First-principles data

formula & space group & method & result \\
\hline
LiBiZnF6 & P-31c & r2SCAN shifted to the HSE06 gap+SOC & long-wavelength refractive index 1.66; high-frequency dielectric constant ε_∞ 2.75; refractive index n (λ = 589 nm) 1.68; birefringence in the long-wavelength limit 0.012; double refraction for 589 nm light 0.013; Abbe number 35 \\
CaAu₂SnSe₄ & I222 & r2SCAN+rVV10 shifted to the HSE06 gap & long-wavelength refractive index 2.71; high-frequency dielectric constant ε_∞ 7.37; refractive index n (λ = 589 nm) 3.03; birefringence in the long-wavelength limit 0.268; double refraction for 589 nm light 0.338; direct-transition absorption onset at α = 1 × 10⁴ cm⁻¹ 2.57 eV \\
KCl5 & Cm & r2SCAN+rVV10 shifted to the HSE06 gap & long-wavelength refractive index 1.84; high-frequency dielectric constant ε_∞ 3.39; refractive index n (λ = 589 nm) 1.92; birefringence in the long-wavelength limit 0.599; double refraction for 589 nm light 0.709; Abbe number 15 \\
MgSn₂Te₄ & C2/m & r2SCAN+rVV10 shifted to the HSE06 gap & long-wavelength refractive index 4.65; high-frequency dielectric constant ε_∞ 21.6; refractive index n (λ = 589 nm) 3.89; birefringence in the long-wavelength limit 2.005; double refraction for 589 nm light 0.084; direct-transition absorption onset at α = 1 × 10⁴ cm⁻¹ 0.64 eV \\